DFT results

Within HSE03, zinc-blende indium nitride is found to have a calculated band gap of 0.23 eV. When it is measured, the band gap is 0.61 eV (zincblende, direct). Within GW (G0W0 from PBE), monoclinic Zr2N2O (space group P21/m, monoclinic) (+3% (001) biaxial strain) is found to have a calculated band gap of 1.88 eV. orthorhombic strontium indium sulfide (SrIn2S4) (space group Cccm, orthorhombic) (+4.5% shear, axes [010] and [100]) was studied in HSE06@PBE, where its calculated band gap equals 2.98 eV. CaC2-type strontium carbide (uniaxially strained by +1% along [001]) was studied in HSE06@PBE, where its calculated band gap equals 2.92 eV.